crystal & symmetry & case & theory & remark & result \\
\hline
MgAl2O4 spinel & - & Li substituting for Al (LiAl) & DD-RSH-CAM & - & ZPL energy for electron capture by the -1 charge state 5.81 eV; E_rel (e⁻ capture at q = -1) 1.66 eV; avg. phonon energy (e⁻ capture at q = -1) 73 meV; lower bound on the electron–phonon coupling strength (Huang–Rhys S) for electron capture at defect charge -1 22.8; classical barrier for nonradiative electron capture in the -1 charge state 2.60 eV; PL peak position for radiative electron capture by the -1 charge state 4.15 eV \\
rhombohedral YOF & R-3m, rhombohedral & Br substituting for F (BrF) & r²SCAN with HSE06 band edges + a polaron self-interaction correction & a charge may not be stable & ZPL energy for electron capture by the +1 charge state 5.32 eV; E_rel (e⁻ capture at q = +1) 1.49 eV; avg. phonon energy (e⁻ capture at q = +1) 42 meV; lower bound on the electron–phonon coupling strength (Huang–Rhys S) for electron capture at defect charge +1 35.5; classical barrier for nonradiative electron capture in the +1 charge state 2.47 eV; free-to-bound emission linewidth at 300 K (electron capture in charge state +1) 0.72 eV \\
Ta3N5 (tantalum nitride) & Cmcm, orthorhombic & Re substituting for Ta (ReTa), Wyckoff position 8f, coordinated by 6 N at 2.09 Å on average & DD-RSH-CAM & - & ZPL energy for hole capture by the +1 charge state 1.34 eV; lattice relaxation energy for hole capture by the +1 charge state 0.61 eV; mean phonon energy of the q → q + 1 hole-capture transition with q = +1 64 meV; lower bound to the Huang-Rhys S factor for hole capture at a centre in charge state +1 9.4; classical barrier height Eb for nonradiative h⁺ capture at q = +1 0.22 eV; luminescence peak if a centre of charge +1 captures a hole radiatively 0.73 eV \\
GaAl3P4 & P-43m & Mn on Al's site, an ordered alloy & HSE & this method missed its lab check on levels & ZPL energy for electron capture by the 0 charge state 1.79 eV; E_rel (e⁻ capture at q = 0) 0.23 eV; avg. phonon energy (e⁻ capture at q = 0) 36 meV; lower bound on the electron–phonon coupling strength (Huang–Rhys S) for electron capture at defect charge 0 6.4; classical barrier for nonradiative electron capture in the 0 charge state 2.63 eV; PL peak position for radiative electron capture by the 0 charge state 1.56 eV \\
ordered In0.25Al0.75P & P-43m, cubic & Na substituting for In (NaIn), ordered alloy & r²SCAN with HSE06 band edges & - & ZPL energy for electron capture by the -1 charge state 1.26 eV; E_rel (e⁻ capture at q = -1) 0.13 eV; free-to-bound emission linewidth at 300 K (electron capture in charge state -1) 0.20 eV \\
C-type Dy2O3 & - & Nb substituting for Dy (NbDy), 8a site, CN = 6 (O), d_avg = 2.28 Å & r²SCAN with HSE06 band edges & - & ZPL energy for hole capture by the +1 charge state 3.65 eV; lattice relaxation energy for hole capture by the +1 charge state 1.04 eV; mean phonon energy of the q → q + 1 hole-capture transition with q = +1 66 meV; lower bound to the Huang-Rhys S factor for hole capture at a centre in charge state +1 15.8; classical barrier height Eb for nonradiative h⁺ capture at q = +1 1.64 eV; free-to-bound emission linewidth at 300 K (hole capture in charge state +1) 0.67 eV \\
zinc-blende ZnS & - & Bi substituting for Zn (BiZn) & r²SCAN with HSE06 band edges & - & ZPL energy for hole capture by the 0 charge state 2.46 eV; lattice relaxation energy for hole capture by the 0 charge state 0.66 eV; mean phonon energy of the q → q + 1 hole-capture transition with q = 0 22 meV; lower bound to the Huang-Rhys S factor for hole capture at a centre in charge state 0 30.1; classical barrier height Eb for nonradiative h⁺ capture at q = 0 1.23 eV; free-to-bound emission linewidth at 300 K (hole capture in charge state 0) 0.45 eV \\
ordered Mg0.5Zn0.5Se & P-4m2, tetragonal & Pb substituting for Mg (PbMg), ordered alloy & r²SCAN+rVV10 with HSE06 band edges & - & ZPL energy for electron capture by the +1 charge state 1.73 eV; E_rel (e⁻ capture at q = +1) 0.37 eV; avg. phonon energy (e⁻ capture at q = +1) 24 meV; lower bound on the electron–phonon coupling strength (Huang–Rhys S) for electron capture at defect charge +1 15.2; classical barrier for nonradiative electron capture in the +1 charge state 1.25 eV; free-to-bound emission linewidth at 300 K (electron capture in charge state +1) 0.34 eV \\
ordered Mg0.5Zn0.5O & Pmc21, orthorhombic & C substituting for O (CO), ordered alloy, lattice site 2a, coordination shell Mg ×2, Zn ×2 at avg. 1.98 Å & DD-RSH-CAM & a charge may not be stable & ZPL energy for hole capture by the +3 charge state 2.96 eV; lattice relaxation energy for hole capture by the +3 charge state 1.41 eV; mean phonon energy of the q → q + 1 hole-capture transition with q = +3 50 meV; lower bound to the Huang-Rhys S factor for hole capture at a centre in charge state +3 28.5; classical barrier height Eb for nonradiative h⁺ capture at q = +3 0.42 eV; luminescence peak if a centre of charge +3 captures a hole radiatively 1.55 eV \\
3R-MoS2 & R3m, rhombohedral & Li substituting for Mo (LiMo) & DD-RSH-CAM & - & ZPL energy for hole capture by the -2 charge state 0.75 eV; lattice relaxation energy for hole capture by the -2 charge state 0.03 eV; luminescence peak if a centre of charge -2 captures a hole radiatively 0.72 eV; free-to-bound emission linewidth at 300 K (hole capture in charge state -2) 0.09 eV \\
quartz-type GeO2 & - & Nb substituting for Ge (NbGe) & r²SCAN with HSE06 band edges + a polaron self-interaction correction & a charge may not be stable; this method missed its lab check on levels & ZPL energy for hole capture by the 0 charge state 4.60 eV; lattice relaxation energy for hole capture by the 0 charge state 1.07 eV; mean phonon energy of the q → q + 1 hole-capture transition with q = 0 88 meV; lower bound to the Huang-Rhys S factor for hole capture at a centre in charge state 0 12.2; classical barrier height Eb for nonradiative h⁺ capture at q = 0 2.91 eV; free-to-bound emission linewidth at 300 K (hole capture in charge state 0) 0.75 eV \\
Ga3AlP4 & P-43m & Pt on Al's site, an ordered alloy & DD-RSH-CAM & a lower state may be missing; a charge may not be stable & ZPL energy for electron capture by the 0 charge state 1.38 eV; E_rel (e⁻ capture at q = 0) 0.21 eV; avg. phonon energy (e⁻ capture at q = 0) 30 meV; lower bound on the electron–phonon coupling strength (Huang–Rhys S) for electron capture at defect charge 0 7.1; classical barrier for nonradiative electron capture in the 0 charge state 1.57 eV; PL peak position for radiative electron capture by the 0 charge state 1.16 eV \\
Al7BN8 & Cm, monoclinic & Na substituting for Al (NaAl), ordered-alloy cell, site 4b, N coordination number 4, mean interatomic distance to these N atoms 1.90 Å & DD-RSH-CAM & a lower state may be missing & ZPL energy for electron capture by the -1 charge state 3.41 eV; E_rel (e⁻ capture at q = -1) 0.87 eV; avg. phonon energy (e⁻ capture at q = -1) 81 meV; lower bound on the electron–phonon coupling strength (Huang–Rhys S) for electron capture at defect charge -1 10.8; classical barrier for nonradiative electron capture in the -1 charge state 1.84 eV; PL peak position for radiative electron capture by the -1 charge state 2.54 eV \\
zircon (ZrSiO4) & - & Pt substituting for Si (PtSi) & DD-RSH-CAM & - & ZPL energy for electron capture by the 0 charge state 4.12 eV; E_rel (e⁻ capture at q = 0) 1.67 eV; avg. phonon energy (e⁻ capture at q = 0) 74 meV; lower bound on the electron–phonon coupling strength (Huang–Rhys S) for electron capture at defect charge 0 22.5; classical barrier for nonradiative electron capture in the 0 charge state 0.90 eV; PL peak position for radiative electron capture by the 0 charge state 2.45 eV \\
ordered Ga0.5Al0.5Sb & P-4m2, tetragonal & Hf substituting for Al (HfAl), ordered alloy & HSE & this method missed its lab check on levels & ZPL energy for hole capture by the 0 charge state 0.79 eV; lattice relaxation energy for hole capture by the 0 charge state 0.06 eV; luminescence peak if a centre of charge 0 captures a hole radiatively 0.73 eV; free-to-bound emission linewidth at 300 K (hole capture in charge state 0) 0.13 eV \\
Si2CN4 & Aea2, orthorhombic & Pd in an interstitial position (Pd_i) & r²SCAN with HSE06 band edges & a lower state may be missing & ZPL energy for electron capture by the +1 charge state 3.48 eV; E_rel (e⁻ capture at q = +1) 1.30 eV; avg. phonon energy (e⁻ capture at q = +1) 65 meV; classical barrier for nonradiative electron capture in the +1 charge state 0.91 eV; free-to-bound emission linewidth at 300 K (electron capture in charge state +1) 0.74 eV \\